DFT results

Se-substituted BP (F-43m, 1.56% Se occupancy on the P site, 6.7×10²⁰ cm⁻³), periodic array of neutral dopants, at the undoped r2SCAN lattice, site symmetry -43m
functional: r2SCAN meta-GGA
remark: not checked against measurements
average distance from Se to its nearest neighbors: 2.076 Å
off-centre displacement of selenium: 0.00 Å
average first-shell distance around the replaced atom in the undoped lattice: 1.964 Å

AlSb (F-43m) with Se on 1.56% of the Sb sites (2.7×10²⁰ cm⁻³), periodic array of neutral dopants, at the undoped r2SCAN+rVV10 lattice, site symmetry -43m
functional: r2SCAN meta-GGA
remark: not checked against measurements
average distance from Se to its nearest neighbors: 2.613 Å
off-centre displacement of selenium: 0.00 Å
average first-shell distance around the replaced atom in the undoped lattice: 2.667 Å